First-principles data

Compound; System; Theory; Remark; E_kin,slab(t = 0.5 fs) [eV]; E_kin,slab(t = 2.9 fs) [eV]; E_kin,slab(t = 5.4 fs) [eV]; E_kin,slab(t = 7.8 fs) [eV]; E_kin,slab(t = 10.5 fs) [eV]; E_kin,slab(t = 13.7 fs) [eV]
bare (100) face of W; one impact of a neutral 15 eV He atom, incidence ⊥ surface, two top-layer W atoms 1.29 and 1.64 Å off the incident axis, slab T = 0 K, depth from the top host atom (+ below, − above); r2SCAN molecular dynamics; one trajectory, not a mean; 0.00; 0.00; 0.00; 0.00; 0.01; 0.12